crystal, space group, system, theory, result
Ba6In2O, P21/c, "neutral N interstitial, 36-atom cell", HISS, density of states N(E) averaged over approximately E_F ± 0.4 eV 0.817 states/eV per atom
Ti2NbSn, P4/mmm, "neutral Nb vacancy, 32-atom cell", r²SCAN+SOC, density of states N(E) averaged over approximately E_F ± 0.4 eV 0.833 states/eV per atom
ZrCrTa2C4, C2/m, -, r²SCAN, density of states N(E) averaged over approximately E_F ± 0.4 eV 0.199 states/eV per atom; spin polarization near the Fermi level -23.46 %; highest spin moment of any atom 2.434 μB
BaGa2Si2, Cmcm, -, HSE06, density of states N(E) averaged over approximately E_F ± 0.4 eV 0.125 states/eV per atom
Ti4VN4, I4/m, -, MS0, density of states N(E) averaged over approximately E_F ± 0.4 eV 0.402 states/eV per atom
Cu8SnGe, P422, -, rMS-RPBEl, density of states N(E) averaged over approximately E_F ± 0.4 eV 0.302 states/eV per atom
Cu6MoO8, Pm-3, "N replacing O (NO), 1/16 substitution", PBEsol, density of states N(E) averaged over approximately E_F ± 0.4 eV 0.541 states/eV per atom; spin polarization near the Fermi level -1.05 %; total spin magnetic moment of the cell 0.480 μB; highest spin moment of any atom 0.152 μB
Co3Ag2Cu3, P3m1, "Pt replacing Cu (PtCu) (site 2 of 3), doped with 16.7% platinum", r²SCAN, density of states N(E) averaged over approximately E_F ± 0.4 eV 0.560 states/eV per atom; spin polarization near the Fermi level -50.50 %; total spin magnetic moment of the cell 11.35 μB; highest spin moment of any atom 2.043 μB
Pt2Si3, P63/mmc, "Re substituting for Pt, 6.25% Re", v2-sregTM, density of states N(E) averaged over approximately E_F ± 0.4 eV 0.282 states/eV per atom
MnAl5, P2_1/m, -, HSE06, density of states N(E) averaged over approximately E_F ± 0.4 eV 0.336 states/eV per atom
Ti3Se5, P-1, "neutral Se-site vacancy (VSe) (site 4 of 5), calculated in a cell of 32 atoms", PBEsol, density of states N(E) averaged over approximately E_F ± 0.4 eV 0.694 states/eV per atom
WPt, Pmma, -, AM05, density of states N(E) averaged over approximately E_F ± 0.4 eV 0.621 states/eV per atom
Sc3NiGa2Al3, P31m, "Cu replacing Ga (CuGa), 1/6 substitution", PBEsol, density of states N(E) averaged over approximately E_F ± 0.4 eV 0.397 states/eV per atom
Ba2PdAu6Si, R-3m, -, r²SCAN+D3(BJ)-ATM, density of states N(E) averaged over approximately E_F ± 0.4 eV 0.366 states/eV per atom
Cu3Al, Immm, -, HSE06, density of states N(E) averaged over approximately E_F ± 0.4 eV 0.213 states/eV per atom
NiBiO4, I4_1md, -, vdW-DF-C09, density of states N(E) averaged over approximately E_F ± 0.4 eV 0.438 states/eV per atom; spin polarization near the Fermi level -36.29 %; highest spin moment of any atom 0.647 μB